According to r²SCAN, (N₂)_i in a-GaZnO (Ga:Zn = 5:1) (charge: 0, species: N₂ molecule, metal–N bonds: none) (remark: a learned potential made the glass) has a d(N–N) of 1.094 Å, an ω_max of the defect (harmonic, host fixed) of 2387 cm^-1 and a mean q_Bader of that N of -0.04 e.

According to r²SCAN, an interstitial N2 molecule in amorphous In-Ga-Zn oxide (In:Ga:Zn = 3:1:1) (charge 0, as an N2 molecule, with N bonded to no metal, and N bonded to In at 2.59 Å) (remark: a learned potential made the glass) has a d(N–N) of 1.098 Å, an ω_max of the defect (harmonic, host fixed) of 2337 cm^-1 and a mean q_Bader of that N of -0.07 e.

According to r²SCAN, interstitial N₂ in an amorphous In–Ga–Zn oxide with atomic ratio In:Ga:Zn = 4:2:3 (charge: 0, species: N₂ molecule, metal–N bonds: none) (remark: a learned potential made the glass) has a d(N–N) of 1.096 Å, an ω_max of the defect (harmonic, host fixed) of 2355 cm^-1 and a mean q_Bader of that N of -0.06 e.

According to r²SCAN, an interstitial N2 molecule in amorphous In-Ga oxide (In:Ga = 1:5) (charge 0, as an N2 molecule, with N bonded to no metal, and N bonded to no metal) (remark: a learned potential made the glass) has a d(N–N) of 1.096 Å, an ω_max of the defect (harmonic, host fixed) of 2366 cm^-1 and a mean q_Bader of that N of -0.04 e.

At the r²SCAN level, (N₂)_i in a-InZnO (In:Zn = 1:2) (charge 0, as an N2 molecule, with N bonded to Zn at 2.07 Å, and N bonded to In at 2.62 Å) (remark: a learned potential made the glass) shows a d(N–N) of 1.095 Å, an ω_max of the defect (harmonic, host fixed) of 2365 cm^-1 and a mean q_Bader of that N of -0.06 e.

At the r²SCAN level, interstitial N₂ in an amorphous In–Ga–Zn oxide with atomic ratio In:Ga:Zn = 4:1:1 (charge: 0, species: N₂ molecule, metal–N bonds: none) (remark: a learned potential made the glass) shows a d(N–N) of 1.095 Å, an ω_max of the defect (harmonic, host fixed) of 2373 cm^-1 and a mean q_Bader of that N of -0.06 e.

According to r²SCAN, an interstitial N2 molecule in amorphous InGaZnO4 of low density (4.75 g/cm³) (charge 0, as an N2 molecule, with N bonded to no metal, and N bonded to no metal) (remark: a learned potential made the glass) has a d(N–N) of 1.093 Å, an ω_max of the defect (harmonic, host fixed) of 2418 cm^-1 and a mean q_Bader of that N of -0.01 e.

At the r²SCAN level, (N₂)_i in a-InZnO (In:Zn = 1:5) (charge 0, as an N2 molecule, with N bonded to Zn at 2.33 Å, Zn at 2.47 Å, and N bonded to Zn at 2.40 Å, Zn at 2.45 Å) (remark: a learned potential made the glass) shows a d(N–N) of 1.102 Å, an ω_max of the defect (harmonic, host fixed) of 2273 cm^-1 and a mean q_Bader of that N of -0.11 e.

At the r²SCAN level, interstitial N₂ in an amorphous In–Ga–Zn oxide with atomic ratio In:Ga:Zn = 1:2:1 (charge 0, as an N2 molecule, with N bonded to In at 2.53 Å, and N bonded to In at 2.50 Å) (remark: a learned potential made the glass) shows a d(N–N) of 1.092 Å, an ω_max of the defect (harmonic, host fixed) of 2404 cm^-1 and a mean q_Bader of that N of -0.03 e.

According to r²SCAN, a molecule of N₂ occupying an interstice of the amorphous In₂O₃ network (charge: 0, species: N₂ molecule, metal–N bonds: none) (remark: a learned potential made the glass) has a d(N–N) of 1.098 Å, an ω_max of the defect (harmonic, host fixed) of 2343 cm^-1 and a mean q_Bader of that N of -0.06 e.